WC predicts that rhombohedral bismuth ferrite (R3c) (under biaxial strain of +3.6% in the (0001) plane) has a computed lowest direct bandgap of 0.845 eV. PBEsol predicts that WTiLi2O6 (R3) (pressure: 3 GPa) has a computed lowest direct bandgap of 3.623 eV. SCAN gives Hf2CaSrO6 (P4/mmm) a computed lowest direct bandgap of 4.267 eV. r2SCAN predicts that Cu2MgO4 (I4_1/a) has a computed lowest direct bandgap of 0.839 eV. mBJ predicts that Ga2Sc2YN5 (R-3m) has a computed lowest direct bandgap of 2.469 eV. PBE0 predicts that calcium nitride hydride (Ca2NH) (P-3m1) (uniaxially strained by -2% along [0001]) has a computed lowest direct bandgap of 3.431 eV. rSCAN predicts that Sc2O2Te (I4/mmm) (uniaxially strained by +2% along [001], zero transverse strain) has a computed lowest direct bandgap of 1.812 eV. GLLB-SC gives CdZn3S2Se2 (P3m1) (-1.2% biaxial strain in the (0001) plane) a computed lowest direct bandgap of 1.528 eV. PBEsol gives SnHfO4 (Pmma) a computed lowest direct bandgap of 3.033 eV. PBE predicts that Ca4SbBiO (I4mm) has a computed lowest direct bandgap of 1.171 eV. HSE06@PBE gives a sheet of PbPS3 a computed lowest direct bandgap of 2.946 eV. PBEsol predicts that pyrite-type CdS2 (Pa-3) (+2% uniaxial strain along [111]) has a computed lowest direct bandgap of 1.348 eV. HSE06@PBE gives RbSbO2 (C2/c) (on the lattice of CsSbO2) a computed lowest direct bandgap of 3.296 eV. PBE0@PBE gives AgAsO3 (C2/c) a computed lowest direct bandgap of 3.091 eV. GW (G₀W₀@PBE) predicts that α-cristobalite-like CO2 (P41212) has a computed lowest direct bandgap of 9.807 eV. PBE0 gives Sn2CSi5 (Cmm2) (pressure: 1 GPa) (remark: doubtful: the k-points may have missed a band edge, or a crossing of bands) a computed lowest direct bandgap of 0.419 eV. HSE06@PBE predicts that an atomically thin sheet of GST124 (GeSb2Te4) (biaxially strained in plane by +3%) has a computed lowest direct bandgap of 0.789 eV. LDA predicts that GaSc4N5 (C2/m) (ε_biax = +2% in the (100) plane, all other strains zero) has a computed lowest direct bandgap of 1.208 eV. B3LYP gives GeSi2O6 (C2/c) (on the lattice of SnSi2O6) a computed lowest direct bandgap of 5.084 eV. MS2 predicts that tetragonal potassium niobate (under biaxial strain of +2.25% in the (001) plane) has a computed lowest direct bandgap of 2.498 eV. HSE06@PBE gives Ga2InP3 (P3m1) (under biaxial strain of -1.2% in the (11-20) plane) a computed lowest direct bandgap of 1.603 eV. PBE0 predicts that Al4Cu3LiO8 (C2) (under biaxial strain of -1.5% in the (010) plane) has a computed lowest direct bandgap of 3.911 eV. HSE06@PBE gives HZO (HfZrO4) (Pc) (under biaxial strain of -1.6% in the (001) plane) a computed lowest direct bandgap of 6.239 eV. HSE06@PBE gives YLa5O9 (Cm) (under biaxial strain of -3.6% in the (010) plane) a computed lowest direct bandgap of 5.718 eV.